compound; space group; case; functional; result
Ta₃In₂Se₆; C2; neutral indium on the tantalum site (In_Ta) (site 2 of 2), 33 atoms per supercell, pure elements as reference; PET-OMat-S (machine-learned potential); formation energy 2.67 eV
InGaBi₂; C2/m; (110) face, slab thickness = 4.3 Å; DFT-PBEsol; surface energy per unit area 0.37 J m-2
Sc₃Pt₂Ag₃; P6̄2m; -; HSEsol; DOS within ~0.2 eV of E_F 0.556 states/eV per atom
GeSi₅; P2₁/m; (010) face, film thickness: 5.8 Å, termination: H; HSE03; computed energy gap 1.98 eV